Simulation summary

ordered Zr2Ge0.5Si0.5 [#97], -4.5% equibiaxial strain in (100), other strain components zero by DFT-PBEsol (remark: without LO-TO splitting) -> highest-frequency Γ mode without LO–TO splitting 380 cm-1
Zr2Rh2AsP [#115] by DFT (r2SCAN) (remark: without LO-TO splitting) -> highest-frequency Γ mode without LO–TO splitting 279 cm-1
NbIn2 [P4/mmm] by DFT-PBEsol (remark: without LO-TO splitting) -> highest-frequency Γ mode without LO–TO splitting 196 cm-1
ordered HgS0.8Te0.2 [#119] by Stillinger-Weber (force field) (remark: without LO-TO splitting) -> highest-frequency Γ mode without LO–TO splitting 345 cm-1
BaO3 [#41], under 7.5 GPa pressure by optB88-vdW (remark: without LO-TO splitting) -> highest-frequency Γ mode without LO–TO splitting 868 cm-1
Pb3Hf2SnO9 [#156] by DFT-PBEsol (remark: without LO-TO splitting) -> highest-frequency Γ mode without LO–TO splitting 793 cm-1
SnSiO4 [P2221] by rigid-ion Morse (force field) (remark: without LO-TO splitting) -> highest-frequency Γ mode without LO–TO splitting 1032 cm-1
TaSi2C3 [P63mc] by DFT-PBEsol (remark: without LO-TO splitting) -> highest-frequency Γ mode without LO–TO splitting 799 cm-1